First-principles data

amorphous oxide of Ga and Zn in the atomic ratio 5:1, Ga atom (neighbours O at 1.83, 1.94, 1.94, 1.95 and 2.07 Å; nearest metal Ga at 3.16 Å; 5.96 Å from the defect) at an O vacancy holding one H (charge 0; as H on metal; the missing O was bonded to 3 Ga; nearest metals Ga at 1.5 Å, Ga at 2.9 Å, Ga at 3.1 Å, Ga at 3.2 Å and Ga at 3.3 Å)
functional: r²SCAN
remark: not checked against measurements; a learned potential made the glass; this method's Ga and In couplings were 30 to 70% too small in two measured radicals; the isotropic part lacks core polarization; this form is never the stable one in HSE06
a<sub>iso</sub> for ⁶⁹Ga: 79.0 MHz
principal value of A(⁶⁹Ga) with the smallest magnitude: 75.5 MHz
principal ⁶⁹Ga hyperfine coupling constant of intermediate magnitude: 75.7 MHz
⁶⁹Ga hyperfine coupling A<sub>zz</sub> (largest-magnitude principal value): 85.8 MHz